## MoOCl$_{4}$* → MoCl$_{4}$* + O* on Mo(110) precovered with 23.2 B/nm², cell cross-section 1.12 nm^2
RPBE//rev-vdW-DF2 results
remark: an earlier saddle may be higher; it binds differently on the clean surface
energy of the transition state less that on the clean surface, both relative to the gas: 3.75 eV

## reaction RhCp(CO)2* + H* → Rh(CO)2* + CpH* on Rh(111) precovered with 5.1 H per nm², cell cross-section 1.57 nm^2
RPBE//rev-vdW-DF2 results
remark: the clean surface's value is doubtful; only an estimate, as no saddle converged; the clean surface's cell may differ in width
energy of the transition state less that on the clean surface, both relative to the gas: 1.87 eV

## SiH$_{4}$* dissociation to SiH$_{3}$* + H* over Cl-precovered (7.3 nm⁻²), Si-terminated C54-TiSi$_{2}$(111), cell cross-section 1.36 nm^2
r2SCAN+rVV10//rev-vdW-DF2 results
remark: the same calculation in rev-vdW-DF2 missed its lab check on clean surfaces' barriers; the layer has a lower arrangement that the search missed; the surface itself rearranges; counts from the reactant's rearranged layer; the top may be too high, as its layer is in a higher form than the reactant's; may include a further rebuilding of the surface; the clean surface's value is doubtful; it binds differently on the clean surface
energy of the transition state less that on the clean surface, both relative to the gas: 0.71 eV

## the reaction IrF* → Ir* + F* on Ir(111) precovered with 16.5 Si per nm², 1.03 nm² cell
optB88-vdW//rev-vdW-DF2 results
remark: the same calculation in rev-vdW-DF2 missed its lab check on clean surfaces' barriers; the layer has a lower arrangement that the search missed; the barrier may be far too high, as the path may not begin at the reactant's lowest pose; the surface itself rearranges; counts from the reactant's rearranged layer; the top may be too high, as its layer is in a higher form than the reactant's; the layer is metastable
energy of the transition state less that on the clean surface, both relative to the gas: -2.28 eV

## the reaction CH* → C* + H* on Ni/Si-terminated NiSi(111) precovered with 7.8 Si per nm², 1.16 nm² cell
RPBE//rev-vdW-DF2 results
energy of the transition state less that on the clean surface, both relative to the gas: 0.15 eV

## H loss from adsorbed CH$_{3}$CH$_{2}$OH to give CH$_{3}$CH$_{2}$O* and H* on Ru(0001) after preadsorption of 1.9 C5H5 per nm², cell cross-section 1.59 nm^2
optB88-vdW//rev-vdW-DF2 results
remark: the same calculation in rev-vdW-DF2 missed its lab check on clean surfaces' barriers; the clean surface's cell may differ in width
energy of the transition state less that on the clean surface, both relative to the gas: -0.07 eV

## reaction Ni(iPr-amd)2* → Ni(CH3CH(CH3)NC(CH3)NC(CH3)CH3)(iPr-amd)* + H* on Al/Ni-terminated NiAl(110) precovered with 21.9 Ni per nm², 1.64 nm² cell, iPr-amd: N,N'-diisopropylacetamidinate
rev-vdW-DF2 results
remark: this method missed its lab check on clean surfaces' barriers; the barrier may be far too high, as the path may not begin at the reactant's lowest pose; the surface itself rearranges; the clean surface was searched harder than the layer; it binds differently on the clean surface
energy of the transition state less that on the clean surface, both relative to the gas: -1.81 eV

## reaction Al(CH3)2Cl* → Al(CH3)Cl* + CH3* on Al/Co-terminated CoAl(110) precovered with 1.9 (EtCp) per nm², cell cross-section 1.6 nm^2
RPBE//rev-vdW-DF2 results
remark: the clean surface's value is doubtful; the clean surface's cell may differ in width
energy of the transition state less that on the clean surface, both relative to the gas: 0.59 eV